Calculated properties

compound; functional; remark; forward activation energy from the local minimum immediately preceding the transition state [eV]; barrier of the reverse reaction from the nearest minimum on the product side of the transition state [eV]
elementary step AlI3* → AlI2* + I* on the Ni2Al3(10-11) surface; non-spin-polarized r2SCAN+rVV10//rev-vdW-DF2 in VASP; "the same calculation in rev-vdW-DF2 missed its lab check; these minima needn't be the lowest"; 0.323; 0.191